one Ni atom on a free-standing 1H-NbS2 monolayer with a top-bottom S vacancy pair at the closest possible separation, saddle-point geometry for through-sheet diffusion by rev-vdW-DF2 -> distance from the sheet's mid-plane 0.00 Å, Ni Bader charge -0.61 e, m_Hirshfeld(Ni) 0.00 μ_B, net spin moment 0 μ_B, shortest nickel–niobium distance 2.31 Å, distortion energy of the sheet 0.57 eV